DFT results

With HSE, we obtain for the (100) surface of Cs2OsO2Cl4 (space group I4/mmm) (10.8 Å film) an electron affinity (EA) of 3.83 eV.

With r²SCAN, we obtain for the (100) surface of NiSb2O6 (space group P42/mnm) (9.3 Å film) an electron affinity (EA) of 6.34 eV.

Calculations on the (100) tetragonal In₂Al₃Sb₅ surface (space group I4̄m2) (8.9 Å thick film) with GGA-PBEsol yield an electron affinity (EA) of 4.09 eV.

With MGGAC, we obtain for the (100) monoclinic CaTi₂WO₈ surface (space group C2/m) (10.5 Å thick film) an electron affinity (EA) of 4.94 eV.

With r²SCAN, we obtain for a (100) surface slab of CsRbCaCl₄ (thickness ~8 Å, Cd replacing the outermost Ca atoms) an electron affinity (EA) of 2.41 eV.

Calculations on the (112̄0) hexagonal BaCaS₂ surface (space group P6₃/mmc) (8.3 Å thick film) with HISS yield an electron affinity (EA) of 1.42 eV.

With HSE, we obtain for the (001) tetragonal lithium oxide surface (space group P4₂/mnm) (13.8 Å thick film) an electron affinity (EA) of 1.36 eV.

With r²SCAN, we obtain for the (112̄0) trigonal Na₂LiCoH₆ surface (space group P3̄m1) (5.0 Å thick film) an electron affinity (EA) of 1.84 eV.

Calculations on the (010) monoclinic ScBiSe₃ surface (space group P2₁/m) (7.9 Å thick film) with GGA-PBEsol yield an electron affinity (EA) of 4.40 eV.

Calculations on an atomically thin sheet of hexagonal YHBrI (space group P6₃mc) (2 ML) with mTASK (remark: doubtful) yield an electron affinity (EA) of 1.60 eV.

Calculations on the (112̄0) rhombohedral Sr₂CuO₂Br surface (space group R3̄m) (6.0 Å thick film) with HSE yield an electron affinity (EA) of 1.49 eV.

With r²SCAN, we obtain for the (010) monoclinic CaBiO₂Cl surface (space group P2₁/m) (10.2 Å thick film) an electron affinity (EA) of 2.17 eV.

With GGA-PBEsol, we obtain for a (110) surface slab of KNa₂P (roughly 8 angstroms thick, using the ordered phase's crystallographic axes, outermost sodium atoms replaced by lithium) an electron affinity (EA) of 2.93 eV.

Calculations on the (11-20) surface of MgPb2Sn2S5 (space group R3m) (8.0 Å film) with r²SCAN yield an electron affinity (EA) of 3.04 eV.

Calculations on the (010) monoclinic AgZnInTe₃ surface (space group Cm) (4.5 Å thick film) with HSE yield an electron affinity (EA) of 3.35 eV.

With HSEsol, we obtain for a sheet of Sb6Se2Te7 (space group Cm) (1 layer) (remark: doubtful) an electron affinity (EA) of 4.23 eV.